First-principles data

K2CeSe3 (space group C2/m) by r2SCAN+rVV10 -> mean Bader basin volume (K) 21.7 Å³, mean Bader basin volume (Ce) 19.9 Å³, mean Bader basin volume (Se) 40.8 Å³
K5O2I (space group Cmcm) by r2SCAN+rVV10 -> mean Bader basin volume (K) 23.4 Å³, mean Bader basin volume (O) 24.4 Å³, mean Bader basin volume (I) 60.5 Å³
CsGd2Cu3S5 (space group Cmcm) by DFT-r2SCAN -> mean Bader basin volume (Cs) 33.1 Å³, mean Bader basin volume (Gd) 16.1 Å³, mean Bader basin volume (Cu) 14.3 Å³, mean Bader basin volume (S) 26.0 Å³
Ba5Ti4TaO15 (space group Cmmm) by r2SCAN+U -> mean Bader basin volume (Ba) 20.5 Å³, mean Bader basin volume (Ti) 7.2 Å³, mean Bader basin volume (Ta) 8.8 Å³, mean Bader basin volume (O) 12.4 Å³
PdAgAuAl (space group P4mm) by DFT-r2SCAN -> mean Bader basin volume (Pd) 19.7 Å³, mean Bader basin volume (Ag) 16.6 Å³, mean Bader basin volume (Au) 21.5 Å³, mean Bader basin volume (Al) 5.7 Å³
CsK3Tl2Br6 (space group C2/m) by r2SCAN+rVV10 -> mean Bader basin volume (Cs) 38.4 Å³, mean Bader basin volume (K) 22.1 Å³, mean Bader basin volume (Tl) 34.5 Å³, mean Bader basin volume (Br) 45.2 Å³
AgIn2Po3I (space group Cm) by r2SCAN+rVV10 -> mean Bader basin volume (Ag) 26.6 Å³, mean Bader basin volume (In) 26.8 Å³, mean Bader basin volume (Po) 45.9 Å³, mean Bader basin volume (I) 49.8 Å³
C24H40O2 (space group P-1) by r2SCAN+rVV10 -> mean Bader basin volume (C) 8.3 Å³, mean Bader basin volume (H) 6.9 Å³, mean Bader basin volume (O) 14.1 Å³